When the Σ65 (810)[001] symmetric tilt grain boundary in fcc Al is calculated with DFT (PBEsol) (remark: the same calculation in r2SCAN missed its lab check), the grain boundary energy is 0.505 J m-2.